Calculated properties

BEEF-vdW gives the (10-10) surface of NbNi2 (P63/mmc) (8.2 Å film) a density of states within about 0.2 eV of the Fermi energy of 1.379 states/eV per atom.

GGA-PBEsol predicts that V2Ir3Al (P4/mmm) has a density of states within about 0.2 eV of the Fermi energy of 0.772 states/eV per atom, a Hill shear modulus of 144.7 GPa, a Hill Young's modulus EH of 370.3 GPa, a C11 of 529.8 GPa, a C12 of 118.5 GPa and a C13 of 207.8 GPa.

HSE gives the (001) surface of Ta2WMo6 (C2/m) (9.8 Å film) a density of states within about 0.2 eV of the Fermi energy of 0.563 states/eV per atom.

BLYP gives the (110) surface plane of WFe2Al (P4/mmm) (16.1 Å film) a density of states within about 0.2 eV of the Fermi energy of 0.705 states/eV per atom.

BEEF-vdW predicts that the (10-11) surface of Mo3N2 (R-3c) (6.2 Å film) has a density of states within about 0.2 eV of the Fermi energy of 0.659 states/eV per atom.

GGA-PBEsol predicts that the (010) surface plane of Co5Pt6Cu (Cmmm) (11.4 Å film) has a density of states within about 0.2 eV of the Fermi energy of 1.173 states/eV per atom, an electron spin polarization in an energy window around EF of -64.22 % and a maximum atom-resolved spin moment of 2.063 Bohr magnetons.

r²SCAN predicts that TiCrAs (P-62m) has a density of states within about 0.2 eV of the Fermi energy of 0.582 states/eV per atom.

rev-vdW-DF2 predicts that the (10-10) surface of Hf2N (P-3m1) (16.7 Å film) has a density of states within about 0.2 eV of the Fermi energy of 0.922 states/eV per atom.

HSE12 gives the (110) surface plane of La4CuZn (P4/mmm) (5.2 Å film) a density of states within about 0.2 eV of the Fermi energy of 0.735 states/eV per atom.

GGA-PBEsol gives the (110) surface plane of rock-salt CeN (7.1 Å film) a density of states within about 0.2 eV of the Fermi energy of 2.384 states/eV per atom.

HSE gives the (10-10) surface plane of YAuIn (P-62m) (6.6 Å film) (remark: doubtful) a density of states within about 0.2 eV of the Fermi energy of 0.975 states/eV per atom.

HSE gives the (11-20) surface of NiCo2Ge2 (P-6m2) (3.9 Å film) (remark: not the ground state) a density of states within about 0.2 eV of the Fermi energy of 0.167 states/eV per atom and a maximum atom-resolved spin moment of 1.994 Bohr magnetons.

r2SCAN+rVV10 gives Sr2Ag2In (C2/c) a density of states within about 0.2 eV of the Fermi energy of 0.597 states/eV per atom.

r²SCAN gives the (11-20) surface plane of BaNiCu2 (R3m) (6.3 Å film) a density of states within about 0.2 eV of the Fermi energy of 0.560 states/eV per atom.

WC gives a (110)-cut slab of MgIrZn (about 9 Å thick) a density of states within about 0.2 eV of the Fermi energy of 0.592 states/eV per atom.

GGA-PBEsol predicts that the (001) surface of RbCuTe3 (C2/c) (15.4 Å film) has a density of states within about 0.2 eV of the Fermi energy of 0.386 states/eV per atom.